Computed values

Cs2C14Te3 (P-1) by r2SCAN+rVV10 -> shear modulus 38 GPa, Young's modulus 93 GPa